Simulation summary

copper incorporated at one Al lattice site 5.7 Å beneath the NiAl(100) surface (Al-terminated) by rev-vdW-DF2 → h_Cu above the clean-surface top atomic plane -5.73 Å, Cu displacement from the ideal lattice site 0.00 Å, shortest Cu–Ni distance 2.51 Å, shortest Cu–Al distance 2.81 Å, net Bader charge of Cu -0.12 e, maximum displacement of the host atoms 0.06 Å